According to LAK on r²SCAN geometries, a Ga atom (bonded to 4 O; 3.69 Å from the defect) at an O vacancy (charge 0; the missing O was bonded to 2 Ga and 1 Zn; nearest metals Ga at 1.6 Å, Ga at 1.6 Å, Zn at 2.4 Å, Zn at 3.2 Å and Zn at 3.6 Å) in amorphous oxide with a metal composition of In:Ga:Zn = 1:1:2 (remark: such values missed their lab check; a learned potential made the glass) has a ⁷¹Ga NMR quadrupolar coupling parameter C_Q of 11.9 MHz.
At the HSE06 on r²SCAN geometries level, a Ga atom (bonded to 5 O; 3.95 Å from the defect) at an O vacancy (charge +2; the missing O was bonded to 1 In, 1 Ga and 1 Zn; nearest metals Zn at 2.3 Å, Zn at 2.8 Å, Ga at 3.0 Å, Ga at 3.0 Å and In at 3.2 Å) in amorphous InGaZnO4 (cooled at 3 K/ps) (remark: such values missed their lab check; a learned potential made the glass) shows a ⁷¹Ga NMR quadrupolar coupling parameter C_Q of -12.4 MHz.
According to HSE06 on r²SCAN geometries, a Ga atom (neighbours O at 1.82, 1.89, 1.98 and 2.05 Å; H at 1.66 Å; nearest metal Ga at 2.98 Å; 1.66 Å from the defect) at an O vacancy holding one H (charge +1; as H on metal; the missing O was bonded to 3 In and 1 Ga; nearest metals Ga at 1.9 Å, In at 2.2 Å, In at 2.5 Å, In at 2.8 Å and In at 3.2 Å) in amorphous InGaO_x (In/Ga = 1/1) (remark: such values missed their lab check; a learned potential made the glass) has a ⁷¹Ga NMR quadrupolar coupling parameter C_Q of -15.6 MHz and a quadrupole asymmetry parameter η of 0.48.
According to HSE06 on r²SCAN geometries, a Ga atom (bonded to 4 O; 3.66 Å from the defect) at an O vacancy (charge +2; the missing O was bonded to 3 In; nearest metals In at 2.2 Å, In at 2.9 Å, In at 3.0 Å, Zn at 3.1 Å and Ga at 3.6 Å) in amorphous oxide with a metal composition of In:Ga:Zn = 2:1:2 (remark: such values missed their lab check; a learned potential made the glass) has a ⁷¹Ga NMR quadrupolar coupling parameter C_Q of 21.7 MHz.
At the HSE06 on r²SCAN geometries level, a Ga atom (bonded to 4 O; 3.74 Å from the defect) at interstitial H (charge -1; as H on metal; nearest metals In at 1.8 Å, Ga at 2.4 Å, Zn at 2.6 Å, Zn at 2.7 Å and Ga at 3.3 Å) in amorphous In-Ga-Zn oxide (In:Ga:Zn = 1:1:4) (remark: such values missed their lab check; a learned potential made the glass; usually not the lowest form at this charge) shows a ⁷¹Ga NMR quadrupolar coupling parameter C_Q of 10.2 MHz.
According to r²SCAN, a Ga atom (bonded to 4 O; to 5 O without the defect; 3.73 Å from the defect) at an O vacancy holding one H (charge +1; as H on metal; the missing O was bonded to 2 In, 1 Ga and 1 Zn; nearest metals In at 1.8 Å, Zn at 2.2 Å, Ga at 2.2 Å, In at 2.5 Å and Zn at 3.4 Å) in amorphous oxide with a metal composition of In:Ga:Zn = 1:3:6 (remark: such values missed their lab check; a learned potential made the glass; includes a lasting rearrangement of the glass) has a ⁷¹Ga NMR quadrupolar coupling parameter C_Q of 26.3 MHz and a quadrupole asymmetry parameter η of 0.70.
According to r²SCAN, a Ga atom (bonded to 5 O; 3.74 Å from the defect) at an O vacancy (charge 0; the missing O was bonded to 1 Ga and 3 Zn; nearest metals Zn at 1.5 Å, Ga at 1.7 Å, Zn at 1.8 Å, Zn at 2.5 Å and Ga at 3.3 Å) in amorphous GaZnO_x (Ga/Zn = 1/1) (remark: such values missed their lab check; a learned potential made the glass) has a ⁷¹Ga NMR quadrupolar coupling parameter C_Q of -24.0 MHz and a quadrupole asymmetry parameter η of 0.49.
According to r²SCAN, a Ga atom (bonded to 5 O; to 6 O without the defect; 2.48 Å from the defect) at an O vacancy (charge 0; the missing O was bonded to 1 In and 2 Ga; nearest metals In at 1.5 Å, Ga at 1.8 Å, Ga at 2.5 Å, Ga at 3.4 Å and Ga at 3.7 Å) in amorphous In-Ga oxide (In:Ga = 1:5) (remark: such values missed their lab check; a learned potential made the glass) has a ⁷¹Ga NMR quadrupolar coupling parameter C_Q of 21.2 MHz and a quadrupole asymmetry parameter η of 0.29.
At the r²SCAN level, a Ga atom (bonded to 5 O; 3.75 Å from the defect) at an O vacancy (charge +2; the missing O was bonded to 1 In and 2 Ga; nearest metals Ga at 1.7 Å, Ga at 1.9 Å, In at 2.2 Å, In at 3.2 Å and Ga at 3.5 Å) in amorphous InGaO_x (In/Ga = 1/2) (remark: such values missed their lab check; a learned potential made the glass) shows a ⁷¹Ga NMR quadrupolar coupling parameter C_Q of 14.9 MHz and a quadrupole asymmetry parameter η of 0.52.
At the HSE06 on r²SCAN geometries level, a Ga atom (bonded to 5 O; 2.56 Å from the defect) at interstitial H (charge -1; as H on metal; nearest metals Zn at 1.6 Å, Ga at 2.6 Å, Ga at 2.7 Å, Ga at 3.1 Å and Ga at 3.1 Å) in amorphous oxide with a metal composition of In:Ga:Zn = 2:3:1 (remark: such values missed their lab check; a learned potential made the glass; usually not the lowest form at this charge) shows a ⁷¹Ga NMR quadrupolar coupling parameter C_Q of -18.0 MHz.
According to r²SCAN with semicore states, a Ga atom (bonded to 4 O at 1.83 to 1.90 Å) in amorphous oxide with a metal composition of In:Ga:Zn = 2:2:1 (quenched sample no. 8, free of defects) (remark: such values missed their lab check; a learned potential made the glass) has a ⁷¹Ga NMR quadrupolar coupling parameter C_Q of -14.8 MHz.
According to HSE06 on r²SCAN geometries, a Ga atom (bonded to 4 O; 3.37 Å from the defect) at an O vacancy holding one H (charge -1; as H on metal; the missing O was bonded to 1 In, 1 Ga and 2 Zn; nearest metals Ga at 1.5 Å, Zn at 1.9 Å, Zn at 2.6 Å, In at 2.7 Å and Ga at 3.6 Å) in amorphous oxide with a metal composition of In:Ga:Zn = 1:3:2 (remark: such values missed their lab check; a learned potential made the glass; it may ionize in a larger cell; metals trap two of the electrons, and in HSE06 such forms are almost never as stable as charge +1) has a ⁷¹Ga NMR quadrupolar coupling parameter C_Q of 20.1 MHz.
At the r²SCAN level, a Ga atom (bonded to 5 O; 3.88 Å from the defect) at an O vacancy (charge 0; the missing O was bonded to 2 In and 1 Zn; nearest metals In at 2.0 Å, Zn at 2.1 Å, In at 2.6 Å, In at 2.7 Å and Ga at 3.4 Å) in amorphous oxide with a metal composition of In:Ga:Zn = 3:1:1 (remark: such values missed their lab check; a learned potential made the glass; it may ionize in a larger cell) shows a ⁷¹Ga NMR quadrupolar coupling parameter C_Q of 14.7 MHz and a quadrupole asymmetry parameter η of 0.44.
At the HSE06 on r²SCAN geometries level, a Ga atom (bonded to 4 O; 3.76 Å from the defect) at an O vacancy (charge 0; the missing O was bonded to 3 Ga; nearest metals Ga at 1.5 Å, Ga at 1.6 Å, Ga at 2.2 Å, Ga at 3.4 Å and Ga at 3.5 Å) in amorphous Ga2O3 (remark: such values missed their lab check; a learned potential made the glass) shows a ⁷¹Ga NMR quadrupolar coupling parameter C_Q of 9.8 MHz.
At the HSE06 on r²SCAN geometries level, a Ga atom (bonded to 5 O; 2.75 Å from the defect) at interstitial H (charge -1; as a hydroxyl; nearest metals Ga at 2.5 Å, Ga at 2.6 Å, Ga at 2.6 Å, Ga at 2.7 Å and Ga at 2.8 Å) in amorphous GaZnO_x (Ga/Zn = 5/1) (remark: such values missed their lab check; a learned potential made the glass; metals trap two of the electrons, and in HSE06 such forms are almost never as stable as charge +1) shows a ⁷¹Ga NMR quadrupolar coupling parameter C_Q of -9.8 MHz.
At the LAK on r²SCAN geometries level, a Ga atom (bonded to 4 O; 3.62 Å from the defect) at an O vacancy holding one H (charge -1; as H on metal; the missing O was bonded to 2 Ga and 1 Zn; nearest metals Ga at 1.4 Å, Zn at 1.5 Å, Ga at 2.1 Å, Zn at 3.1 Å and Ga at 3.3 Å) in amorphous GaZnO_x (Ga/Zn = 2/1) (remark: such values missed their lab check; a learned potential made the glass; metals trap two of the electrons, and in HSE06 such forms are almost never as stable as charge +1) shows a ⁷¹Ga NMR quadrupolar coupling parameter C_Q of -16.0 MHz.
According to LAK on r²SCAN geometries, a Ga atom (bonded to 4 O; 3.51 Å from the defect) at an O vacancy (charge +2; the missing O was bonded to 1 In and 3 Zn; nearest metals Zn at 2.2 Å, In at 2.3 Å, Zn at 2.5 Å, Zn at 2.5 Å and Zn at 3.4 Å) in amorphous oxide with a metal composition of In:Ga:Zn = 3:1:2 (remark: such values missed their lab check; a learned potential made the glass) has a ⁷¹Ga NMR quadrupolar coupling parameter C_Q of 12.4 MHz.
According to r²SCAN, a Ga atom (bonded to 4 O; 3.72 Å from the defect) (the higher in coupling of 2 such) at an O vacancy (charge 0; the missing O was bonded to 3 In and 1 Ga; nearest metals In at 1.3 Å, Ga at 2.0 Å, In at 2.4 Å, In at 2.5 Å and Zn at 3.1 Å) in amorphous oxide with a metal composition of In:Ga:Zn = 1:2:1 (remark: such values missed their lab check; a learned potential made the glass) has a ⁷¹Ga NMR quadrupolar coupling parameter C_Q of 19.8 MHz and a quadrupole asymmetry parameter η of 0.40.
According to r²SCAN with semicore states, a Ga atom (bonded to 4 O at 1.83 to 1.88 Å) in amorphous In-Ga-Zn oxide (In:Ga:Zn = 5:1:6) (defect-free, quenched sample 2) (remark: such values missed their lab check; a learned potential made the glass) has a ⁷¹Ga NMR quadrupolar coupling parameter C_Q of 21.0 MHz.
At the r²SCAN with semicore states level, a Ga atom (bonded to 4 O at 1.80 to 1.93 Å) (the higher in coupling of 2 such) in amorphous oxide with a metal composition of In:Ga:Zn = 2:1:1 (quenched sample no. 6, free of defects) (remark: such values missed their lab check; a learned potential made the glass) shows a ⁷¹Ga NMR quadrupolar coupling parameter C_Q of 26.8 MHz.
At the LAK on r²SCAN geometries level, a Ga atom (bonded to 5 O at 1.83 to 2.18 Å) in amorphous oxide with a metal composition of In:Ga:Zn = 1:4:1 (quenched sample no. 1, free of defects) (remark: such values missed their lab check; a learned potential made the glass) shows a ⁷¹Ga NMR quadrupolar coupling parameter C_Q of -24.5 MHz.